Ir3Al (I4/mcm, No. 140), +1% biaxial strain in the (001) plane by r2SCAN meta-GGA => mean density of states in a window of roughly ±0.2 eV centred on E_F 0.725 states/eV per atom, strain energy E_s 4.096 meV per atom, avg. in-plane stress (+ = tension) 4.263 GPa